Calculated properties

Calculations on the intermediate in the aqueous cleavage of the Ga-O bond of GaCl2(H2O)-OGa(OH)2(H2O) (a cluster model of Ga2O3) by H3PO4 (3 further explicit waters, etchant at 1 mol/L, a path on which the metal first binds the new group; at this point: with the bond whole and a new group other than water on the metal) with ωB97M-V/SMD//B3LYP-D4 (remark: a structure keeps a stray imaginary mode) yield a bond order (Wiberg) of the Ga–O linkage to the departing fragment of 0.52, an intrinsic atomic orbital (IAO) charge on the Ga center of 1.08 e and an IAO charge on the leaving O of -0.83 e.
Calculations on the second transition state in the aqueous cleavage of the Ga-O bond of GaCl2(H2O)-OGa(OH)2(H2O) (a cluster model of Ga2O3) by HF2⁻ (3 further explicit waters, etchant at 1 mol/L, a path on which the metal first binds the new group; at this point: Ga-F forms and H transfer) with ωB97M-V/SMD//B3LYP-D4 yield a bond order (Wiberg) of the Ga–O linkage to the departing fragment of 0.52, an intrinsic atomic orbital (IAO) charge on the Ga center of 1.08 e, an IAO charge on the leaving O of -0.83 e and a Ga-F WBO (bond being formed) of 0.16.